Simulation summary

Q: What does r²SCAN molecular dynamics give for the recoil ejection of Mg from the surface of bare MgO(100) modified by 2:1 Cl-for-O replacement (5.7/nm²) (Mg sitting 1.42 Å below the top atom, 6-fold coordinated to substrate Cl, one run after a 11.52 eV kick straight out along the normal, lateral cell area 1.41 nm², 0 K)?
A: The local magnetic moment in the atomic spheres of the Mg at 125.96 fs is 0.13 μB.